First-principles data

r2SCAN with a full core hole run on InGaZnO4 quenched into the amorphous state at 3 K ps⁻¹, O atom (of a hydroxyl; neighbours In at 2.11 Å (which has 6 O), In at 2.14 Å (6 O); H at 0.980 Å; 0.98 Å from the defect) at interstitial H (charge +1; as a hydroxyl; nearest metals In at 2.6 Å, Zn at 2.6 Å, In at 2.6 Å, Ga at 2.7 Å and Zn at 2.9 Å), broadening = 1 eV, energy calibrated to expt. ZnO peak (remark: not checked against measurements; a learned potential made the glass; includes a lasting rearrangement of the glass) finished: peak cross-section of the O K-edge absorption (1st of 3 peaks) = 0.92 Mb, peak cross-section of the O K-edge absorption (2nd of 3 peaks) = 1.33 Mb, peak cross-section of the O K-edge absorption (3rd of 3 peaks) = 0.35 Mb